Computed values

| compound | symmetry | functional | result |
|---|---|---|---|
| Sc2IrAl3 | R-3m, No. 166 | DFT (r2SCAN) | states at the Fermi level per eV per atom of its element (Sc 3d) 1.00; states at the Fermi level per eV per atom of its element (Ir 5d) 0.45; states at the Fermi level per eV per atom of its element (Al 3p) 0.26 |
| Ag3PdBr6Cl2 | C2/m, No. 12 | r2SCAN+rVV10 | states at the Fermi level per eV per atom of its element (Ag 4d) 0.71; states at the Fermi level per eV per atom of its element (Pd 4d) 0.13; states at the Fermi level per eV per atom of its element (Br 4p) 0.58; states at the Fermi level per eV per atom of its element (Cl 3p) 0.41 |
| Ni5Al3Si2 | Cmcm, No. 63 | DFT (r2SCAN) | permittivity at 633 nm (ε1) -2.4; permittivity at 633 nm (ε2) 11 |
| Li2PbSiS4 | I-42m, No. 121 | DFT (r2SCAN) | electrons per atom (filled shells, Pb 6s) 1.9; band centre from the valence band top (filled shells, Pb 6s) -6.91 eV; electrons per atom (filled shells, Pb 6p) 1.4; electrons per atom (filled shells, Si 3p) 2.2; electrons per atom (filled shells, S 3p) 4.9; band centre from the valence band top (filled shells, S 3p) -2.10 eV |
| Ba2BiNpO6 | C2/m | DFT (r2SCAN) | formation energy -2.79 eV per atom |
| Cs4KAt5 | I4/mmm, No. 139 | r2SCAN+rVV10 | nearest neighbours (K–At) 3.65 Å; nearest neighbours (Cs–At) 3.81 Å |
| PdZn2Al6 | Immm | DFT (r2SCAN) | wavelength (dip in reflectance) 720 nm; reflectance (dip in reflectance) 39 % |
| Sr2MnNbO6 | C2/m, No. 12 | r2SCAN + SOC | orbital moments (spins along [0.57 0 1], Mn) -0.026 μB; orbital moments (spins along b, Mn) -0.005 μB |
| LaScAu4In2 | R-3m, No. 166 | DFT (r2SCAN) | mean Bader charge (La) 1.61 e; mean Bader charge (Sc) 1.67 e; mean Bader charge (Au) -1.05 e; mean Bader charge (In) 0.45 e |
| Ti45Se16 | C2/m, No. 12 | DFT (r2SCAN) | volume 16.5 Å³ per atom |
| MoGeSi | P4/nmm, No. 129 | DFT (r2SCAN) | elastic constant (C11) 331 GPa; elastic constant (C12) 115 GPa; elastic constant (C13) 90.4 GPa; elastic constant (C33) 418 GPa; elastic constant (C44) 143 GPa; elastic constant (C66) 166 GPa |
| V7O13 | P1, No. 1 | r2SCAN+U | effective density of valence states at 300 K 1.5e+20 per cm³; distance to the next valence band of its spin 0.06 eV; distance to the valence top of the other spin 1.93 eV |
| Na3Ca3GaSb4 | P6_3mc, No. 186 | r2SCAN+rVV10 | formation energy -0.85 eV per atom |
| Cu5Au5Al2 | C2/m, No. 12 | DFT (r2SCAN) | resistivity times mean free path along worst axis 10.6 ×10⁻¹⁶ Ω m² |
| Cs2ZnS2 | Ibam | hybrid DFT (HSE06) | calculated least direct gap 3.91 eV; calculated band gap with spin-orbit coupling 3.80 eV |
| Pd8Zn2In | C2/m, No. 12 | DFT (r2SCAN) | colour CIELAB (L*) 82; colour CIELAB (a*) 1; colour CIELAB (b*) 5; colour CIELAB (C*) 5 |
| MoZnAl2 | I4/mmm, No. 139 | DFT (r2SCAN) | reflectance (450 nm) 55 %; reflectance (550 nm) 51 %; reflectance (633 nm) 46 %; reflectance (650 nm) 46 % |
| Cs2ZnRu(CN)6 | Fm-3m, No. 225 | DFT (r2SCAN) | mean Bader basin volume (Cs) 41.1 Å³; mean Bader basin volume (Zn) 8.7 Å³; mean Bader basin volume (Ru) 12.7 Å³; mean Bader basin volume (C) 11.2 Å³; mean Bader basin volume (N) 20.6 Å³ |
| LaVSi3 | P6_3/mmc, No. 194 | DFT (r2SCAN) | interband ε2 (3 eV) 23; interband ε2 (5 eV) 14 |
| Y2RuIr3P4 | P-4m2, No. 115 | DFT (r2SCAN) | bulk modulus 198 GPa |
| La8RhIr5 | I-4, No. 82 | DFT (r2SCAN) | plasma frequency 2.40 eV; rms Fermi velocity 2.79 ×10⁵ m/s; resistivity times mean free path 27.3 ×10⁻¹⁶ Ω m²; lowest plasma frequency 2.29 eV; highest plasma frequency 2.46 eV; resistivity times mean free path along best axis 26.5 ×10⁻¹⁶ Ω m² |
| MgRh4Zn3 | R-3m | DFT (r2SCAN) | states at the Fermi level 0.50 per eV per atom |
| RbAgCdSe2 | Cmme | hybrid DFT (HSE06) | calculated band gap 2.30 eV |
| C10H12IN3O6S | P2_1/m, No. 11 | r2SCAN+rVV10 | hole mass (at 2° from c) 2.6 m_e; hole mass (along b) 3.9 m_e; hole mass (at 2° from the normal to the bc plane) 23 m_e |